AlNO4 [P3221] was studied in PBE+D3(BJ) (remark: doubtful), where its hole mass (harmonic mean over directions) equals 5.769 m_e.

Ge8SSe4Te3 [Pm] (+4.5% uniaxial strain along [010]) was studied in rev-vdW-DF2, where its hole mass (harmonic mean over directions) equals 0.382 m_e, its energy relative to the unstrained cell equals 7.228 meV/atom and its uniaxial stress, positive in tension equals 2.219 GPa.

Within DFT (LDA), Li2SrGeS4 [I-42m] (-1.6% biaxial strain in the (001) plane) is found to have a hole mass (harmonic mean over directions) of 0.770 m_e, an energy relative to the unstrained cell of 3.286 meV/atom and a mean in-plane stress, positive in tension of -1.606 GPa.

Within DFT-PBE, BST50 (BaSrTi2O6) [Pm] (remark: doubtful) is found to have a hole mass (harmonic mean over directions) of 1.352 m_e.

Within r²SCAN+D3(BJ), lithium sulfide (Li2S) [P42/mnm] (remark: doubtful) is found to have a hole mass (harmonic mean over directions) of 0.884 m_e.

Within DFT-PBEsol, Sn4Se5S3 [Cm] (+2% biaxial strain in the (010) plane) (remark: doubtful) is found to have a hole mass (harmonic mean over directions) of 0.691 m_e.

Within PBE+D3(BJ), In2SeS [P-6m2] is found to have a hole mass (harmonic mean over directions) of 0.180 m_e.

Within GLLB-SC, Mo2SeTe3 [P-6m2] (remark: doubtful) is found to have a hole mass (harmonic mean over directions) of 1.145 m_e.